Simulation summary

* Nb4VCrC2N4 (Cm, monoclinic), -3% equibiaxial strain in (100): r2SCAN meta-GGA lattice parameter a 5.950 Å, lattice parameter b 5.419 Å, c lattice constant 7.436 Å, crystal density 7.811 g/cc, ⟨dNN⟩ 2.113 Å, min. Cr–1NN distance 2.029 Å
* Mo2Al (Fmmm): r2SCAN meta-GGA lattice parameter a 3.188 Å, lattice parameter b 4.448 Å, c lattice constant 13.01 Å, crystal density 7.884 g/cc, ⟨dNN⟩ 2.686 Å
* AuZn5 (P-62m, hexagonal), at 10 GPa: r2SCAN meta-GGA lattice parameter a 4.667 Å, c lattice constant 4.284 Å, crystal density 10.76 g/cc, ⟨dNN⟩ 2.640 Å, min. Au–1NN distance 2.677 Å, maximum distance from Au to its first-shell neighbors 2.695 Å
* LaTiNi2Ge2 (P-3m1, trigonal): r2SCAN meta-GGA lattice parameter a 4.108 Å, c lattice constant 7.113 Å, crystal density 7.180 g/cc, ⟨dNN⟩ 2.563 Å
* Zn2Cd2SSe2Te (Amm2, orthorhombic): DFT (PBEsol) lattice parameter a 4.152 Å, lattice parameter b 8.299 Å, c lattice constant 11.91 Å, crystal density 5.449 g/cc, ⟨dNN⟩ 2.475 Å
* CdZn3S3Te (P3m1, trigonal), at 0.5 GPa: HSE06 hybrid DFT lattice parameter a 4.033 Å, c lattice constant 13.25 Å, crystal density 4.736 g/cc, ⟨dNN⟩ 2.410 Å, min. S–1NN distance 2.325 Å, maximum distance from S to its first-shell neighbors 2.541 Å
* BiSb3S6 (Cm, monoclinic), at 1 GPa: rVV10 lattice parameter a 19.84 Å, lattice parameter b 3.963 Å, c lattice constant 6.947 Å, crystal density 4.973 g/cc, ⟨dNN⟩ 2.683 Å, min. Bi–1NN distance 2.796 Å
* Li3Cu2 (Fmmm, orthorhombic): r2SCAN meta-GGA lattice parameter a 3.773 Å, lattice parameter b 3.772 Å, c lattice constant 20.74 Å, crystal density 3.329 g/cc, ⟨dNN⟩ 2.583 Å, avg. distance from Li to its 12 NNs 2.878 Å
* InHCl (I4/mmm, tetragonal), at 6 GPa: HSE06 hybrid DFT lattice parameter a 3.908 Å, crystal density 4.393 g/cc, maximum distance from Cl to its first-shell neighbors 2.950 Å
* HfNi2B2 (Fmmm, orthorhombic): r2SCAN meta-GGA lattice parameter a 4.814 Å, lattice parameter b 4.815 Å, c lattice constant 8.709 Å, crystal density 10.45 g/cc, ⟨dNN⟩ 2.073 Å, avg. distance from Hf to its 16 NNs 2.664 Å
* Au6LiAg (Cmmm, orthorhombic), -1.5% [010] uniaxial strain: r2SCAN meta-GGA lattice parameter a 5.763 Å, lattice parameter b 8.138 Å, c lattice constant 5.790 Å, crystal density 15.86 g/cc, ⟨dNN⟩ 2.859 Å, min. Ag–1NN distance 2.882 Å
* InGaB2N4 (Amm2, orthorhombic): r2SCAN meta-GGA lattice parameter a 2.874 Å, lattice parameter b 5.810 Å, c lattice constant 8.879 Å, crystal density 5.872 g/cc, ⟨dNN⟩ 1.727 Å, min. B–1NN distance 1.576 Å